Simulation summary

CaZn<sub>7</sub>O<sub>8</sub> [P3m1, no. 156] was studied in r2SCAN, where its volume per atom equals 12.4 Å^3/atom.
Within DD-r2SCANH with spin-orbit coupling, ScAsS<sub>3</sub> [Cmc2<sub>1</sub>, no. 36] is found to have a calculated band gap of 1.69 eV.
Within Meep, on r2SCAN with the gap of HSE06, Nb<sub>3</sub>Sb<sub>2</sub>Te<sub>5</sub> [I-43m, no. 217] is found to have an extinction ratio of the wire-grid polariser at a wavelength of 365 nm of 47.0 dB and a transmittance of the wire-grid polariser at a wavelength of 365 nm of 60 %.
CdTiMoO<sub>6</sub> [P3, no. 143] was studied in r2SCANh, where its calculated band gap equals 3.82 eV.
Within r2SCAN, the (11-21) facet of OsBe [P-6m2, no. 187] is found to have a work function Φ of 4.89 eV.
Within r2SCAN with the gap of HSE06, with independent particles, Sc4Ni2Rh2SnTe3 [Cmm2] is found to have a thin-film extinction coefficient (k) at λ = 365 nm of 2.10 and a 365 nm refractive index (RI) of the film of 3.40.
Hg<sub>3</sub>Ga<sub>2</sub>S<sub>2</sub>Cl<sub>4</sub> [C2/m, no. 12] was studied in HSEsol (remark: without LO-TO splitting), where its highest phonon wavenumber at q = 0 (without LO–TO splitting) equals 389 cm-1.
Within r2SCAN, CaAl9Bi2Sb7Te [R3m] is found to have a magnetization M of 0.00 μB per atom.
Within r2SCAN, the (101) facet of Nb<sub>2</sub>CuZn<sub>3</sub>Ga<sub>2</sub> [Fmmm, no. 69] is found to have a surface energy σ of 2.03 J/m^2.
Within HSE06+D3, SiP [P6<sub>3</sub>/mmc, no. 194] is found to have a magnetization M of 0.00 μB per atom.
Sr<sub>2</sub>BiScO<sub>6</sub> [P2<sub>1</sub>/c, no. 14] was studied in r2SCAN, where its density equals 6.31 g/cm^3, its decomposition energy (negative if stable) equals -57 meV atom⁻¹ and its cohesive energy equals 5.35 eV per atom.
TiVO<sub>3</sub> [R-3, no. 148] was studied in HSE06, on the structure from r2SCAN+U, of the electrons alone, at long wavelengths, where its n (HSE06) equals 2.780 and its birefringence Δn calculated with HSE06 equals 0.263.
The (11-23) facet of Sc<sub>3</sub>MoO<sub>6</sub> [R-3, no. 148] was studied in r2SCAN+U, where its surface energy σ equals 1.45 J/m^2.
CaCuPt2O6 [C2/m] was studied in r2SCAN+U (remark: without scattering by spins), where its r2SCAN+U phonon thermal conductivity in the a direction at 300 K from Boltzmann transport theory equals 9.40 W/m·K, its lattice contribution to the thermal conductivity along b at 300 K (Peierls–Boltzmann equation, r2SCAN with a Hubbard U correction) equals 17.55 W/m·K, its c-axis lattice thermal conductivity at 300 K from the Boltzmann transport equation with r2SCAN+U equals 40.32 W/m·K, its r2SCAN+U Boltzmann-transport lattice thermal conductivity κ<sub>l</sub> along the highest-κ direction at 300 K equals 40.36 W/m·K and its average lattice thermal conductivity of the isotopically pure crystal at 300 K (BTE, r2SCAN+U) equals 22.88 W/m·K.
Within r2SCAN+rVV10, In<sub>2</sub>Te<sub>3</sub>Se<sub>2</sub> [C2/m, no. 12] is found to have a density of 5.87 g/cm^3, a decomposition energy (negative if stable) of 26 meV atom⁻¹ and a cohesive energy of 3.00 eV per atom.
Tl<sub>2</sub>Hg<sub>5</sub>Te<sub>8</sub> [I-4m2, no. 119] was studied in r2SCAN+rVV10, where its E<sub>form</sub> equals -0.15 eV per atom.
Within Ziman's formula (on r2SCAN's electron-phonon coupling, with PBEsol's spin-orbit correction), Rh3Sn2Ge [P-62m] (spin-orbit: if heavy) is found to have a (1/ρ)(dρ/dT) of the phonon-limited resistivity at 300 K in r2SCAN with any SOC correction of 0.357 % per K.
BaLa<sub>2</sub>MnTeS<sub>4</sub> [I4/mcm, no. 140] was studied in r2SCAN, where its magnetization M equals 0.00 μB per atom.
Within r2SCAN+rVV10, Mg<sub>4</sub>Ni<sub>4</sub>GeSb<sub>3</sub> [P-43m, no. 215] is found to have a minimum plasma energy over polarizations of 4.93 eV, a second-highest principal plasma energy divided by the highest of 1, a solar absorptance of a flat surface of 40 %, a visible light transmittance of a film 10 nm thick of 65 %, a quasi-static Q<sub>LSPR</sub> (−ε<sub>1</sub>/ε<sub>2</sub>) at 633 nm of 0.54 and a reflectance at 633 nm of 50 %.
Within r2SCAN, LiTaRe<sub>4</sub> [F-43m, no. 216] is found to have a magnetization M of 0.00 μB per atom.
MgIn<sub>2</sub>Ga<sub>2</sub>O<sub>7</sub> [P6<sub>3</sub>mc, no. 186] was studied in r2SCAN, where its modulus of rigidity equals 72 GPa and its Young's modulus E equals 192 GPa.
Ba<sub>2</sub>AgReN<sub>4</sub> [P2<sub>1</sub>/m, no. 11] was studied in r2SCAN, where its E<sub>form</sub> equals -0.69 eV per atom.
CaZn<sub>2</sub>Al<sub>2</sub>Ge<sub>2</sub> [P-3m1, no. 164] was studied in PBEsol, where its volume per atom equals 20.1 Å^3/atom.
Within Boltzmann equation in the hybrid HSE06, CuPdO<sub>2</sub> [Pmna, no. 53] (temperature: 300) is found to have a mode-averaged relative phonon linewidth ⟨Γ/ω⟩ (HSE06 + BTE, 300 K) of 0.50 % and a fractional contribution of the wave-like channel to κ<sub>ph</sub> at T = 300 K (BTE, HSE06 force constants) of 0.00 %.